First-principles data

DD-PBE0 on HSE06 geometries gives a S substitutional on C adjacent to a vanadium substitutional on Si in 4H-carborundum (4H polytype, charge +1, spin 1, on the quasi-cubic site of C and the quasi-cubic site of Si, about C3v symmetry, nucleus: Si with 4 C at 1.84 to 1.90 Å, 3.16 Å from the atom with the most spin, mean of 6 alike) (remark: the isotropic part lacks core polarization) a ²⁹Si isotropic hf coupling (A_xx + A_yy + A_zz)/3 of -6.01 MHz and a ²⁹Si dipolar hyperfine coupling T (A∥ = a_iso + 2T) of -0.54 MHz. DD-PBE0 on HSE06 geometries predicts that a Coᵢ center in zinc-blende Si₀.₅Ge₀.₅ (F4̄3m) (an ordered alloy, charge 0, spin 3/2, about Td symmetry, nucleus: Si with 4 Ge at 2.41 to 2.44 Å and 1 Co at 2.44 Å, 2.44 Å from the atom with the most spin, mean of 4 alike) (remark: the isotropic part lacks core polarization) has a ²⁹Si isotropic hf coupling (A_xx + A_yy + A_zz)/3 of -9.69 MHz and a ²⁹Si dipolar hyperfine coupling T (A∥ = a_iso + 2T) of 0.71 MHz. r²SCAN on HSE06 geometries predicts that the (Al_Si–Ga_Si) defect complex in α-quartz silicon(IV) oxide (P3₂21) (charge -1, spin 1/2, about C1 symmetry, nucleus: Si with 4 O at 1.58 to 1.62 Å, 3.91 Å from the atom with the most spin) (remark: the isotropic part lacks core polarization) has a ²⁹Si isotropic hf coupling (A_xx + A_yy + A_zz)/3 of 2.67 MHz and a ²⁹Si dipolar hyperfine coupling T (A∥ = a_iso + 2T) of -0.36 MHz. HSE06 gives an Irᵢ center in beta-trisilicon tetranitride (charge 0, spin 1/2, about C1 symmetry, nucleus: Si with 4 N at 1.73 to 1.75 Å, 3.18 Å from the atom with the most spin) (remark: the isotropic part lacks core polarization) a ²⁹Si isotropic hf coupling (A_xx + A_yy + A_zz)/3 of 1.83 MHz and a ²⁹Si dipolar hyperfine coupling T (A∥ = a_iso + 2T) of -0.47 MHz. PBEsol on HSE06 geometries predicts that the (Zn_Si–Crᵢ) defect complex in elemental silicon-I (charge +1, spin 3/2, about C3v symmetry, nucleus: Si with 4 Si at 2.34 to 2.35 Å, 4.9 Å from the atom with the most spin, mean of 3 alike) (remark: may be spin-contaminated; the isotropic part lacks core polarization) has a ²⁹Si isotropic hf coupling (A_xx + A_yy + A_zz)/3 of -7.71 MHz and a ²⁹Si dipolar hyperfine coupling T (A∥ = a_iso + 2T) of -0.76 MHz. DD-PBE0 on HSE06 geometries predicts that a Ti_Hf center in HfSiO₄ (hafnium(IV) silicate) (I4₁/amd) (charge +1, spin 1/2, about C1 symmetry, nucleus: Si with 4 O at 1.61 to 1.67 Å, 1.67 Å from the atom with the most spin) (remark: the isotropic part lacks core polarization) has a ²⁹Si isotropic hf coupling (A_xx + A_yy + A_zz)/3 of 24.8 MHz and a ²⁹Si dipolar hyperfine coupling T (A∥ = a_iso + 2T) of -0.84 MHz. PBEsol on HSE06 geometries gives Al on Si's site next to Al on Si's site in ZrSiO4 (I41/amd) (charge -1, spin 1/2, about Cs symmetry, nucleus: Si with 4 O at 1.62 to 1.63 Å, 3.55 Å from the atom with the most spin, mean of 2 alike) (remark: this charge is never the stable one; the isotropic part lacks core polarization) a ²⁹Si isotropic hf coupling (A_xx + A_yy + A_zz)/3 of 1.80 MHz and a ²⁹Si dipolar hyperfine coupling T (A∥ = a_iso + 2T) of -0.16 MHz.